Relaxed structures from a DFT study of an O vacancy near the interface of amorphous HfO2 on monolayer WSe2

They can include metastable forms and reference structures, such as a clean host or a free molecule. Learned potentials proposed many of the starting structures, and made any amorphous part.

A reaction's end (H10Hf50O103Se32W16), relaxed in r2SCAN+rVV10:
211
Lattice="13.1978 0 0 0 11.4296 0 0 0 20.1295" pbc="T T T"
Se 8.647 0.642 1.543
Se 6.963 3.49 1.524
Se 10.308 3.489 1.546
Se 5.271 6.358 1.545
Se 8.634 6.382 1.522
Se 1.997 0.633 1.614
Se 11.938 0.646 1.588
Se 5.301 0.664 1.588
Se 0.37 3.491 1.58
Se 3.632 3.465 1.597
Se 2 6.365 1.59
Se 11.941 6.353 1.565
Se 0.369 9.219 1.586
Se 6.993 9.246 1.551
Se 10.299 9.231 1.563
Se 3.629 9.257 1.599
W 5.323 2.57 3.238
W 8.636 2.554 3.194
W 0.355 5.398 3.247
W 3.641 5.39 3.227
W 6.974 5.409 3.167
W 10.278 5.403 3.2
W 5.313 8.29 3.191
W 8.635 8.28 3.206
W 11.921 8.254 3.241
W 6.99 11.144 3.218
W 10.279 11.128 3.239
W 1.998 2.535 3.275
W 11.919 2.547 3.252
W 2.014 8.27 3.26
W 0.362 11.111 3.279
W 3.663 11.132 3.275
Se 7.007 3.53 4.847
Se 5.32 6.365 4.811
Se 8.613 6.356 4.84
Se 11.906 0.648 4.931
Se 5.354 0.672 4.915
Se 8.629 0.668 4.89
Se 0.348 3.509 4.931
Se 3.657 3.5 4.912
Se 10.253 3.515 4.885
Se 11.897 6.349 4.909
Se 1.998 6.352 4.897
Se 0.359 9.198 4.934
Se 3.689 9.208 4.916
Se 6.973 9.223 4.866
Se 10.266 9.215 4.902
Se 2.013 0.633 4.952
H 5.775 6.756 7.004
H 2.77 5.704 7.19
O 5.483 3.415 7.307
H 8.496 7.042 7.303
H 0.363 0.35 7.549
O 3.494 6.119 7.679
O 0.1 10.86 7.727
O 0.964 2.066 7.764
O 10.983 2.477 7.839
O 6.099 6.394 7.842
O 8.412 7.733 7.975
O 2.781 9.387 8.195
Hf 5.946 1.772 8.269
O 4.104 0.881 8.361
O 7.927 1.307 8.438
O 13.099 5.024 8.498
O 1.015 7.669 8.534
Hf 12.701 3.141 8.62
H 6.12 10.792 8.584
Hf 5.002 4.778 8.692
O 11.924 8.642 8.914
O 10.676 6.383 9.016
Hf 2.411 1.892 9.084
O 3.173 3.791 9.081
Hf 2.94 7.496 9.134
Hf 0.617 9.65 9.128
Hf 10.002 8.252 9.31
Hf 4.032 10.423 9.288
Hf 9.944 2.013 9.387
O 4.965 8.52 9.359
Hf 6.828 7.53 9.452
O 8.765 3.73 9.607
Hf 12.726 6.678 9.562
O 5.791 3.138 9.765
O 8.105 9.221 9.833
O 9.826 11.265 9.776
O 2.098 11.395 9.798
Hf 7.753 11.247 9.874
H 6.067 0.845 10.072
O 6.477 5.626 10.142
O 0.871 2.904 10.224
O 4.02 5.986 10.22
O 11.779 1.337 10.272
O 11.302 3.638 10.33
Hf 9.916 5.184 10.589
O 1.621 6.253 10.588
O 2.252 9.037 10.609
O 8.81 7.048 10.724
O 13.052 10.579 10.94
Hf 2.407 4.371 10.973
O 8.393 1.459 11.132
O 3.21 2.131 11.1
Hf 7.325 3.287 11.057
O 13.121 8.029 11.189
O 10.489 8.997 11.215
O 4.268 10.729 11.347
O 11.566 6.076 11.39
Hf 11.156 11.114 11.366
O 6.392 7.878 11.577
O 7.064 10.498 11.692
Hf 12.663 2.654 11.81
Hf 1.703 10.999 11.834
Hf 5.238 6.086 11.874
O 8.878 4.334 12.12
Hf 1.717 7.741 12.137
Hf 8.449 8.757 12.068
Hf 4.417 1.28 12.393
O 6.305 1.972 12.411
O 0.901 4.25 12.359
O 3.782 4.676 12.385
O 3.817 7.798 12.437
O 6.377 4.501 12.489
Hf 5.274 9.365 12.606
O 0.775 1.25 12.655
O 11.275 1.249 12.742
Hf 11.693 7.663 12.658
O 9.38 10.672 12.887
Hf 7.648 0.529 13.136
O 1.375 9.499 13.163
O 2.968 0.175 13.338
O 11.809 3.716 13.342
O 9.741 8.051 13.503
O 0.443 7.105 13.606
O 5.608 11.29 13.612
O 7.154 8.937 13.715
O 11.912 9.529 13.675
O 8.583 2.25 13.816
Hf 7.856 4.222 13.933
O 3.709 2.471 13.968
Hf 0.061 5.051 14.126
O 7.992 6.222 14.099
O 11.452 6.198 14.148
O 5.23 6.311 14.052
Hf 10.553 2.409 14.256
Hf 4.277 4.358 14.418
Hf 1.898 1.534 14.46
O 2.667 5.596 14.583
O 4.792 8.996 14.624
O 0.713 3.133 14.831
Hf 10.23 10.038 14.793
O 6.237 3.882 15.061
O 9.621 4.265 15.14
Hf 6.643 7.527 15.082
Hf 0.339 9.398 15.067
O 7.717 11.344 15.113
Hf 9.763 6.492 15.157
O 10.248 0.655 15.294
Hf 3.498 7.284 15.261
O 1.23 11.24 15.436
Hf 5.636 10.728 15.553
O 2.068 8.596 15.779
O 10.172 8.347 15.942
O 11.937 10.303 16.044
O 11.519 2.602 16.104
O 13.161 5.188 16.15
O 7.956 6.841 16.44
O 5.198 7.095 16.406
O 2.301 2.078 16.474
O 4.225 3.983 16.525
O 6.076 1.136 16.627
O 6.679 9.339 16.588
O 12.906 8.01 16.818
O 4.02 11.068 16.8
Hf 8.313 0.782 16.934
O 8.136 2.866 16.863
Hf 0.255 3.222 16.893
Hf 11.411 0.582 17.138
Hf 6.199 3.393 17.059
O 10.214 5.84 17.098
O 2.954 6.578 17.081
O 9.615 10.604 17.15
Hf 10.104 3.73 17.261
Hf 1.954 0.145 17.403
O 0.097 1.189 17.597
Hf 1.691 8.007 17.834
Hf 10.809 8.913 17.797
Hf 12.383 6.127 17.899
O 9.972 1.688 17.99
O 6.457 5.132 18.042
Hf 3.222 3.115 18.085
O 11.912 4.102 18.166
Hf 4.745 6.472 18.23
Hf 8.175 6.428 18.322
O 1.394 9.952 18.314
Hf 5.09 0.5 18.411
O 1.428 3.77 18.369
O 7.318 0.054 18.531
Hf 7.091 9.427 18.541
O 8.879 8.37 18.599
O 5.239 2.576 18.651
O 11.732 10.557 18.714
O 3.124 1.124 18.784
O 9.012 4.569 18.924
O 0.811 6.615 18.882
O 11.292 7.42 18.935
O 6.468 7.493 18.903
O 3.616 8.085 18.923
H 12.672 10.436 18.946
O 3.634 4.967 19.143
H 4.12 8.918 19.144
H 2.711 5.284 19.235
O 5.269 10.087 19.152
H 8.479 3.977 19.474

A reaction's end (H10Hf50O103Se32W16), relaxed in HSE06+D3(BJ):
211
Lattice="13.1978 0 0 0 11.4296 0 0 0 20.1295" pbc="T T T"
Se 8.647 0.668 1.543
Se 6.962 3.52 1.533
Se 10.312 3.515 1.548
Se 8.631 6.404 1.532
Se 2 0.659 1.618
Se 5.297 0.692 1.597
Se 11.942 0.672 1.589
Se 0.373 3.517 1.583
Se 3.634 3.498 1.605
Se 2.003 6.386 1.597
Se 5.269 6.381 1.563
Se 11.941 6.38 1.563
Se 0.372 9.245 1.589
Se 3.625 9.278 1.61
Se 6.985 9.268 1.565
Se 10.297 9.255 1.567
W 5.323 2.6 3.228
W 8.638 2.58 3.179
W 11.921 2.573 3.239
W 0.356 5.424 3.235
W 3.643 5.417 3.229
W 6.973 5.437 3.167
W 10.279 5.429 3.188
W 5.308 8.311 3.191
W 8.635 8.303 3.195
W 11.921 8.28 3.227
W 6.991 11.172 3.206
W 10.28 11.155 3.224
W 2.001 2.561 3.264
W 2.009 8.29 3.251
W 0.364 11.137 3.268
W 3.661 11.156 3.267
Se 7.013 3.552 4.824
Se 5.325 6.393 4.808
Se 8.618 6.382 4.82
Se 6.978 9.25 4.839
Se 2.011 0.66 4.926
Se 5.357 0.704 4.884
Se 8.631 0.695 4.861
Se 11.907 0.673 4.903
Se 0.35 3.534 4.904
Se 3.658 3.523 4.891
Se 10.255 3.541 4.858
Se 1.997 6.374 4.882
Se 11.897 6.375 4.88
Se 0.355 9.223 4.907
Se 3.676 9.23 4.89
Se 10.267 9.242 4.873
H 5.828 6.723 7.051
H 4.89 10.007 7.122
H 2.846 5.761 7.16
O 5.479 3.472 7.272
H 8.514 7.069 7.326
H 0.418 0.352 7.527
H 5.505 10.305 7.489
O 3.548 6.132 7.703
O 0.186 10.853 7.676
O 0.99 2.076 7.767
O 10.985 2.52 7.809
O 6.144 6.373 7.892
O 8.432 7.752 8
Hf 5.987 1.784 8.142
O 2.844 9.379 8.225
O 4.123 0.953 8.325
O 7.94 1.326 8.464
O 13.098 5.022 8.511
Hf 12.715 3.137 8.607
O 1.06 7.669 8.55
Hf 5.013 4.756 8.72
O 11.961 8.642 8.918
O 10.7 6.396 9.041
Hf 2.436 1.89 9.091
O 3.201 3.802 9.12
Hf 2.996 7.534 9.146
Hf 0.687 9.655 9.092
Hf 9.951 2.03 9.344
Hf 10.037 8.26 9.324
Hf 4.15 10.489 9.28
O 5.042 8.551 9.398
Hf 6.865 7.511 9.497
O 8.778 3.74 9.613
Hf 12.761 6.685 9.569
O 5.831 2.994 9.722
O 9.871 11.275 9.699
O 2.152 11.396 9.799
O 8.136 9.235 9.859
Hf 7.788 11.245 9.914
O 11.832 1.344 10.179
O 0.885 2.922 10.214
O 6.503 5.55 10.182
O 4.077 6.037 10.225
O 11.298 3.623 10.324
Hf 9.938 5.182 10.598
O 1.648 6.235 10.606
O 2.243 9.022 10.641
O 8.827 7.056 10.727
O 13.08 10.569 10.897
Hf 7.324 3.316 11.045
Hf 2.402 4.358 10.991
O 8.375 1.447 11.096
O 3.216 2.141 11.11
O 13.13 7.999 11.214
O 10.512 9.012 11.226
Hf 11.196 11.134 11.275
O 11.578 6.058 11.403
O 4.288 10.755 11.35
O 6.426 7.858 11.606
O 7.061 10.506 11.698
Hf 12.677 2.635 11.778
Hf 1.721 10.946 11.831
Hf 5.251 6.081 11.899
O 8.864 4.349 12.122
Hf 1.733 7.715 12.148
Hf 8.479 8.774 12.089
O 6.3 1.919 12.334
Hf 4.397 1.282 12.415
O 0.906 4.206 12.374
O 3.79 4.686 12.386
O 6.36 4.459 12.52
O 3.845 7.802 12.464
O 0.762 1.21 12.638
O 11.245 1.269 12.626
Hf 5.301 9.375 12.602
Hf 11.721 7.636 12.673
O 9.364 10.651 12.907
Hf 7.646 0.52 13.156
O 1.39 9.459 13.176
O 2.953 0.164 13.338
O 11.791 3.691 13.305
O 9.766 8.062 13.533
O 0.449 7.033 13.585
O 5.6 11.292 13.621
O 7.186 8.957 13.724
O 11.97 9.461 13.74
O 8.593 2.247 13.795
Hf 7.859 4.219 13.942
O 3.684 2.467 13.978
Hf 0.024 5.01 14.108
O 7.997 6.215 14.133
O 5.261 6.306 14.07
Hf 10.564 2.379 14.216
O 11.435 6.175 14.156
Hf 1.864 1.515 14.45
Hf 4.287 4.348 14.417
O 2.72 5.601 14.59
O 4.849 8.997 14.623
O 0.655 3.083 14.823
Hf 10.291 9.965 14.781
O 7.657 0.024 15.148
O 10.469 0.57 15.135
O 6.242 3.854 15.075
Hf 6.649 7.549 15.083
Hf 0.379 9.34 15.124
O 9.608 4.246 15.154
Hf 9.76 6.476 15.184
Hf 3.539 7.294 15.25
O 1.203 11.241 15.443
Hf 5.611 10.759 15.572
O 2.191 8.662 15.777
O 10.202 8.304 15.995
O 11.471 2.595 16.102
O 13.144 5.136 16.119
O 11.95 10.179 16.162
O 5.216 7.124 16.421
O 2.267 2.076 16.47
O 4.217 3.978 16.527
O 7.951 6.904 16.461
O 6.644 9.403 16.637
O 6.04 1.146 16.702
O 13.124 7.867 16.667
O 4.001 11.095 16.819
O 8.099 2.864 16.91
Hf 0.214 3.204 16.893
Hf 8.23 0.783 17.023
O 9.557 10.642 17.014
Hf 11.39 0.565 17.061
Hf 6.166 3.384 17.074
O 10.154 5.823 17.124
O 2.977 6.573 17.064
Hf 10.081 3.719 17.27
Hf 1.913 0.142 17.4
O 0.054 1.172 17.584
Hf 12.41 6.163 17.825
Hf 1.717 7.992 17.817
O 9.942 1.651 17.944
Hf 10.626 8.981 17.861
O 6.449 5.137 18.032
Hf 3.18 3.115 18.074
O 11.892 4.126 18.135
Hf 4.723 6.452 18.222
Hf 8.135 6.416 18.323
O 1.376 9.931 18.278
O 1.391 3.756 18.363
Hf 5.029 0.513 18.452
O 7.276 0.036 18.613
Hf 6.975 9.414 18.602
O 5.187 2.587 18.671
O 8.806 8.405 18.664
O 3.076 1.133 18.79
O 11.342 7.494 18.838
O 11.565 10.626 18.755
O 8.979 4.571 18.947
O 0.8 6.612 18.862
O 6.432 7.467 18.936
O 3.614 8.044 18.96
H 12.484 10.492 19.024
O 3.597 4.961 19.142
H 2.682 5.281 19.234
H 4.095 8.88 19.182
O 5.186 10.095 19.195
H 8.449 3.992 19.502

A reaction's end (H10Hf50O103Se32W16), relaxed in HSE06+D3(BJ):
211
Lattice="13.1978 0 0 0 11.4296 0 0 0 20.1295" pbc="T T T"
Se 6.933 3.501 1.537
Se 8.602 6.39 1.538
Se 1.968 0.644 1.621
Se 5.269 0.676 1.599
Se 8.618 0.653 1.552
Se 11.91 0.656 1.596
Se 0.342 3.5 1.589
Se 3.605 3.479 1.608
Se 10.28 3.498 1.557
Se 1.972 6.373 1.601
Se 5.241 6.365 1.564
Se 11.909 6.365 1.568
Se 0.342 9.229 1.596
Se 10.268 9.24 1.576
Se 3.596 9.262 1.61
Se 6.958 9.252 1.569
W 5.293 2.581 3.234
W 8.605 2.564 3.189
W 11.891 2.556 3.246
W 0.325 5.408 3.239
W 3.612 5.399 3.228
W 6.944 5.419 3.168
W 10.249 5.413 3.195
W 5.279 8.297 3.192
W 8.603 8.287 3.203
W 11.892 8.263 3.234
W 10.249 11.139 3.232
W 6.959 11.155 3.212
W 1.971 2.545 3.269
W 1.984 8.277 3.258
W 0.334 11.121 3.273
W 3.632 11.139 3.267
Se 6.978 3.538 4.832
Se 5.293 6.376 4.801
Se 8.585 6.365 4.825
Se 6.942 9.235 4.847
Se 1.984 0.643 4.929
Se 5.322 0.679 4.889
Se 8.598 0.678 4.869
Se 11.877 0.657 4.91
Se 0.321 3.519 4.909
Se 3.63 3.508 4.896
Se 10.224 3.525 4.865
Se 1.967 6.358 4.883
Se 11.867 6.358 4.887
Se 0.328 9.208 4.914
Se 3.656 9.219 4.899
Se 10.237 9.226 4.881
H 5.804 6.746 6.996
H 2.811 5.734 7.138
O 5.486 3.412 7.313
H 8.506 7.063 7.314
H 0.382 0.33 7.554
O 3.512 6.123 7.671
O 0.125 10.84 7.719
O 0.982 2.054 7.764
O 10.978 2.504 7.817
O 6.122 6.399 7.838
O 8.427 7.746 7.987
O 2.782 9.376 8.203
Hf 5.952 1.783 8.285
O 4.121 0.871 8.379
O 7.925 1.307 8.439
O 13.095 5.007 8.501
O 1.02 7.655 8.536
Hf 12.71 3.123 8.604
H 6.128 10.798 8.625
Hf 5.015 4.788 8.69
O 11.931 8.623 8.92
O 10.681 6.371 9.029
Hf 2.424 1.889 9.09
O 3.193 3.783 9.082
Hf 2.944 7.486 9.127
Hf 0.624 9.63 9.123
Hf 10.012 8.235 9.331
Hf 4.026 10.415 9.303
Hf 9.949 2.028 9.361
O 4.968 8.518 9.352
Hf 6.83 7.552 9.456
O 8.77 3.729 9.623
Hf 12.737 6.66 9.565
O 5.822 3.164 9.764
O 9.83 11.288 9.752
O 2.118 11.393 9.823
O 8.126 9.228 9.851
Hf 7.762 11.258 9.888
H 6.092 0.878 10.095
O 6.472 5.666 10.142
O 11.814 1.342 10.195
O 0.888 2.906 10.208
O 4.024 5.98 10.217
O 11.302 3.629 10.323
Hf 9.926 5.179 10.601
O 1.633 6.239 10.585
O 2.265 9.027 10.609
O 8.841 7.056 10.746
O 13.048 10.57 10.925
Hf 2.43 4.358 10.973
O 8.405 1.451 11.139
O 3.233 2.149 11.1
Hf 7.341 3.265 11.077
O 13.138 8.015 11.189
O 10.508 9.016 11.228
O 4.31 10.724 11.347
Hf 11.162 11.141 11.313
O 11.578 6.071 11.39
O 6.41 7.891 11.582
O 7.088 10.503 11.709
Hf 12.677 2.648 11.778
Hf 1.681 10.969 11.848
Hf 5.253 6.092 11.874
O 8.88 4.325 12.128
Hf 1.738 7.724 12.133
Hf 8.478 8.778 12.083
Hf 4.422 1.272 12.394
O 6.317 1.962 12.432
O 0.919 4.215 12.354
O 3.805 4.683 12.382
O 6.394 4.502 12.491
O 3.84 7.797 12.453
O 0.761 1.224 12.647
O 11.259 1.284 12.645
Hf 5.306 9.371 12.614
Hf 11.723 7.649 12.664
O 9.391 10.66 12.911
Hf 7.661 0.525 13.164
O 1.394 9.461 13.168
O 2.961 0.177 13.316
O 11.805 3.707 13.306
O 9.774 8.072 13.537
O 0.461 7.034 13.561
O 5.607 11.285 13.62
O 7.193 8.946 13.725
O 11.98 9.466 13.743
O 8.611 2.247 13.827
Hf 7.867 4.22 13.942
O 3.704 2.465 13.964
Hf 0.043 5.018 14.099
O 8.012 6.215 14.133
O 11.45 6.19 14.148
O 5.268 6.312 14.054
Hf 10.579 2.392 14.229
Hf 4.294 4.351 14.406
Hf 1.887 1.529 14.451
O 2.722 5.597 14.584
O 4.852 8.993 14.629
O 0.674 3.092 14.819
Hf 10.3 9.971 14.79
O 10.479 0.578 15.144
O 6.246 3.867 15.068
Hf 6.657 7.539 15.081
Hf 0.387 9.348 15.129
O 7.671 0.011 15.15
O 9.622 4.259 15.155
Hf 9.774 6.482 15.182
Hf 3.545 7.29 15.246
O 1.222 11.247 15.436
Hf 5.621 10.756 15.573
O 2.2 8.662 15.769
O 10.212 8.309 16.003
O 11.484 2.602 16.108
O 13.151 5.142 16.112
O 11.963 10.187 16.164
O 5.223 7.108 16.414
O 2.282 2.08 16.467
O 4.224 3.979 16.524
O 7.961 6.902 16.461
O 6.645 9.397 16.641
O 6.051 1.15 16.695
O 13.136 7.869 16.657
O 4.012 11.099 16.816
O 8.107 2.871 16.904
Hf 0.225 3.213 16.889
Hf 8.239 0.789 17.02
O 9.566 10.647 17.017
Hf 11.4 0.571 17.066
Hf 6.172 3.386 17.066
O 10.168 5.83 17.126
O 2.982 6.572 17.06
Hf 10.091 3.728 17.272
Hf 1.921 0.147 17.397
O 0.067 1.178 17.58
Hf 12.416 6.17 17.819
Hf 1.726 7.994 17.812
O 9.949 1.659 17.946
Hf 10.624 8.987 17.872
O 6.455 5.136 18.032
Hf 3.191 3.119 18.074
O 11.904 4.134 18.134
Hf 4.728 6.45 18.219
Hf 8.137 6.417 18.324
O 1.383 9.934 18.269
Hf 5.038 0.517 18.448
O 1.401 3.758 18.361
O 7.282 0.037 18.606
Hf 6.976 9.415 18.604
O 5.198 2.589 18.666
O 8.807 8.406 18.671
O 3.085 1.136 18.788
O 11.358 7.505 18.839
O 11.57 10.631 18.759
O 8.987 4.575 18.947
O 0.807 6.616 18.856
O 6.434 7.467 18.934
O 3.622 8.046 18.951
H 12.488 10.493 19.03
O 3.604 4.961 19.145
H 2.689 5.281 19.238
H 4.102 8.882 19.178
O 5.19 10.1 19.197
H 8.46 3.993 19.502
